Simulation summary

Nb2TiSnS8 (C2, #5), lithium on the tin site (Li_Sn), 1 in 4 by rVV10 => energy of substitution -1.61 eV